Computed values

Q: What does r2SCAN give for Bi1 Cr2 Ga1 S6 (space group #11)?
A: The F_vib including zero-point energy at 50 K is 42 meV atom⁻¹, the F_vib including zero-point energy at 100 K is 39 meV atom⁻¹, the F_vib including zero-point energy at 200 K is 24 meV atom⁻¹, the F_vib including zero-point energy at 298 K is 0.0 meV atom⁻¹, the F_vib including zero-point energy at 600 K is -115 meV atom⁻¹ and the F_vib including zero-point energy at 1000 K is -326 meV atom⁻¹.

Task: estimate the r2SCAN+rVV10 result for SrCuInSe3 (space group P21/m).
Answer: F_vib including zero-point energy at 50 K 22 meV atom⁻¹, F_vib including zero-point energy at 100 K 16 meV atom⁻¹, F_vib including zero-point energy at 200 K -8 meV atom⁻¹, F_vib including zero-point energy at 298 K -45 meV atom⁻¹, F_vib including zero-point energy at 600 K -201 meV atom⁻¹ and F_vib including zero-point energy at 1000 K -468 meV atom⁻¹

Task: estimate the r2SCAN+rVV10 result for Bi2Te3 (dibismuth tritelluride) (space group #164).
Answer: F_vib including zero-point energy at 50 K 13 meV atom⁻¹, F_vib including zero-point energy at 100 K 3 meV atom⁻¹, F_vib including zero-point energy at 200 K -33 meV atom⁻¹, F_vib including zero-point energy at 298 K -80 meV atom⁻¹, F_vib including zero-point energy at 600 K -271 meV atom⁻¹ and F_vib including zero-point energy at 1000 K -584 meV atom⁻¹

Task: estimate the r2SCAN+U result for Co1 O6 Sn1 Te1 (space group #163).
Answer: F_vib including zero-point energy at 50 K 72 meV atom⁻¹, F_vib including zero-point energy at 100 K 71 meV atom⁻¹, F_vib including zero-point energy at 200 K 63 meV atom⁻¹, F_vib including zero-point energy at 298 K 48 meV atom⁻¹, F_vib including zero-point energy at 600 K -32 meV atom⁻¹ and F_vib including zero-point energy at 1000 K -192 meV atom⁻¹

Q: What does r2SCAN give for MoO2-type technetium(IV) oxide?
A: The F_vib including zero-point energy at 50 K is 76 meV atom⁻¹, the F_vib including zero-point energy at 100 K is 75 meV atom⁻¹, the F_vib including zero-point energy at 200 K is 69 meV atom⁻¹, the F_vib including zero-point energy at 298 K is 56 meV atom⁻¹, the F_vib including zero-point energy at 600 K is -17 meV atom⁻¹ and the F_vib including zero-point energy at 1000 K is -169 meV atom⁻¹.

Task: estimate the r2SCAN+rVV10 result for CdMoTeO6 (cadmium telluromolybdate) (space group #113).
Answer: F_vib including zero-point energy at 50 K 64 meV atom⁻¹, F_vib including zero-point energy at 100 K 62 meV atom⁻¹, F_vib including zero-point energy at 200 K 49 meV atom⁻¹, F_vib including zero-point energy at 298 K 29 meV atom⁻¹, F_vib including zero-point energy at 600 K -70 meV atom⁻¹ and F_vib including zero-point energy at 1000 K -255 meV atom⁻¹

Q: What does r2SCAN+rVV10 give for Bi2 Se5 Sr2 (space group #164)?
A: The F_vib including zero-point energy at 50 K is 19 meV atom⁻¹, the F_vib including zero-point energy at 100 K is 13 meV atom⁻¹, the F_vib including zero-point energy at 200 K is -15 meV atom⁻¹, the F_vib including zero-point energy at 298 K is -54 meV atom⁻¹, the F_vib including zero-point energy at 600 K is -220 meV atom⁻¹ and the F_vib including zero-point energy at 1000 K is -499 meV atom⁻¹.

Q: What does r2SCAN give for Co3 Fe3 Si2 (space group #160)?
A: The F_vib including zero-point energy at 50 K is 48 meV atom⁻¹, the F_vib including zero-point energy at 100 K is 47 meV atom⁻¹, the F_vib including zero-point energy at 200 K is 38 meV atom⁻¹, the F_vib including zero-point energy at 298 K is 19 meV atom⁻¹, the F_vib including zero-point energy at 600 K is -78 meV atom⁻¹ and the F_vib including zero-point energy at 1000 K is -265 meV atom⁻¹.

Task: estimate the r2SCAN result for stetindite (cerium(IV) orthosilicate).
Answer: F_vib including zero-point energy at 50 K 78 meV atom⁻¹, F_vib including zero-point energy at 100 K 77 meV atom⁻¹, F_vib including zero-point energy at 200 K 69 meV atom⁻¹, F_vib including zero-point energy at 298 K 55 meV atom⁻¹, F_vib including zero-point energy at 600 K -24 meV atom⁻¹ and F_vib including zero-point energy at 1000 K -182 meV atom⁻¹

Q: What does r2SCAN give for L12 MnNi3 (space group #221)?
A: The F_vib including zero-point energy at 50 K is 39 meV atom⁻¹, the F_vib including zero-point energy at 100 K is 38 meV atom⁻¹, the F_vib including zero-point energy at 200 K is 25 meV atom⁻¹, the F_vib including zero-point energy at 298 K is 3 meV atom⁻¹, the F_vib including zero-point energy at 600 K is -109 meV atom⁻¹ and the F_vib including zero-point energy at 1000 K is -315 meV atom⁻¹.

Q: What does r2SCAN+U give for Ni2 O4 Pd1 (space group #65)?
A: The F_vib including zero-point energy at 50 K is 68 meV atom⁻¹, the F_vib including zero-point energy at 100 K is 67 meV atom⁻¹, the F_vib including zero-point energy at 200 K is 59 meV atom⁻¹, the F_vib including zero-point energy at 298 K is 45 meV atom⁻¹, the F_vib including zero-point energy at 600 K is -35 meV atom⁻¹ and the F_vib including zero-point energy at 1000 K is -197 meV atom⁻¹.

Q: What does r2SCAN give for PrScO3 (praseodymium scandium oxide) (space group #62)?
A: The F_vib including zero-point energy at 50 K is 60 meV atom⁻¹, the F_vib including zero-point energy at 100 K is 58 meV atom⁻¹, the F_vib including zero-point energy at 200 K is 49 meV atom⁻¹, the F_vib including zero-point energy at 298 K is 32 meV atom⁻¹, the F_vib including zero-point energy at 600 K is -59 meV atom⁻¹ and the F_vib including zero-point energy at 1000 K is -235 meV atom⁻¹.

Task: estimate the r2SCAN result for As1 F4 K1 O1 (space group #14).
Answer: F_vib including zero-point energy at 50 K 61 meV atom⁻¹, F_vib including zero-point energy at 100 K 58 meV atom⁻¹, F_vib including zero-point energy at 200 K 45 meV atom⁻¹, F_vib including zero-point energy at 298 K 24 meV atom⁻¹, F_vib including zero-point energy at 600 K -77 meV atom⁻¹ and F_vib including zero-point energy at 1000 K -266 meV atom⁻¹

Task: estimate the r2SCAN result for B1 Pt1 Rh2 Y1 (space group #123).
Answer: F_vib including zero-point energy at 50 K 40 meV atom⁻¹, F_vib including zero-point energy at 100 K 36 meV atom⁻¹, F_vib including zero-point energy at 200 K 17 meV atom⁻¹, F_vib including zero-point energy at 298 K -11 meV atom⁻¹, F_vib including zero-point energy at 600 K -140 meV atom⁻¹ and F_vib including zero-point energy at 1000 K -368 meV atom⁻¹

Task: estimate the r2SCAN result for InB4O7 (space group Pmn21).
Answer: F_vib including zero-point energy at 50 K 118 meV atom⁻¹, F_vib including zero-point energy at 100 K 117 meV atom⁻¹, F_vib including zero-point energy at 200 K 113 meV atom⁻¹, F_vib including zero-point energy at 298 K 104 meV atom⁻¹, F_vib including zero-point energy at 600 K 52 meV atom⁻¹ and F_vib including zero-point energy at 1000 K -65 meV atom⁻¹

Task: estimate the r2SCAN+U result for Fe1 O7 Ru1 Y2 (space group #74).
Answer: F_vib including zero-point energy at 50 K 64 meV atom⁻¹, F_vib including zero-point energy at 100 K 63 meV atom⁻¹, F_vib including zero-point energy at 200 K 54 meV atom⁻¹, F_vib including zero-point energy at 298 K 38 meV atom⁻¹, F_vib including zero-point energy at 600 K -49 meV atom⁻¹ and F_vib including zero-point energy at 1000 K -219 meV atom⁻¹